Computed values

We ran r²SCAN on a neutral Ni vacancy in tetragonal Al4AgNi2Co (space group P4/mmm) (32-atom cell, from the pure elements) and found that its formation energy is 1.3 eV.
We ran rMS-RPBEl on a neutral O vacancy (next to 1 Nb and 1 Sc) in cubic Nb3ScBa4O12 (space group Im-3m) (40-atom cell, from the pure elements) (remark: doubtful: it includes the strain energy of another functional's geometry) and found that its formation energy is 6.1 eV.
When a neutral Pt interstitial in LaPtAlO6 (space group P312) (27-atom cell, from the pure elements) is calculated with BEEF-vdW (remark: doubtful: it includes the strain energy of another functional's geometry), the formation energy is -1.1 eV.
When a neutral O vacancy in Y4Ga2O (space group I4/mmm) (35-atom cell, from the pure elements) is calculated with MACE-MPA-0 (machine-learned potential), the formation energy is 6.4 eV.